Computed values

## trigonal PbSiGe$_{2}$ (P3m1, No. 156), $\mathrm{Si_{Ge}}$[0] center (next to 1 Pb and 3 Si), 32-atom cell
PBE results
density of electronic states g(E) within roughly 0.4 eV on either side of the Fermi level: 0.174 states/eV per atom

## NiCuSb2 (P-3m1), Al substituting for Ni, 25% Al
rSCAN results
density of electronic states g(E) within roughly 0.4 eV on either side of the Fermi level: 0.394 states/eV per atom

## Ta4NbN5 (P-6m2)
PBEsol results
remark: doubtful: the average over energy may be far from the value at the Fermi level itself, and can even change the other way
density of electronic states g(E) within roughly 0.4 eV on either side of the Fermi level: 0.075 states/eV per atom

## tetragonal Ru$_{2}$YSi$_{2}$ (I4/mmm, No. 139), $\mathrm{V_{Ru}}$[0] center, 25-atom cell
r2SCAN results
density of electronic states g(E) within roughly 0.4 eV on either side of the Fermi level: 0.504 states/eV per atom

## trigonal TiHfSe$_{2}$Te$_{2}$ (P3m1, No. 156), $\mathrm{Hf_{Ti}}$[0] center, 24-atom cell
r2SCAN+D3(BJ) results
density of electronic states g(E) within roughly 0.4 eV on either side of the Fermi level: 0.220 states/eV per atom

## V3BiSb (R-3m)
SCAN results
density of electronic states g(E) within roughly 0.4 eV on either side of the Fermi level: 0.811 states/eV per atom

## hexagonal Co$_{3}$Ti$_{3}$GeSi$_{2}$ (P$\bar{6}$2m, No. 189)
PBEsol results
density of electronic states g(E) within roughly 0.4 eV on either side of the Fermi level: 0.719 states/eV per atom

## monoclinic OsCo$_{2}$ (C2/c, No. 15)
PBEsol results
density of electronic states g(E) within roughly 0.4 eV on either side of the Fermi level: 1.226 states/eV per atom
polarization-averaged intraband plasma energy: 3.617 eV
direction-averaged ρλ: 9.664 10⁻¹⁶ Ω m²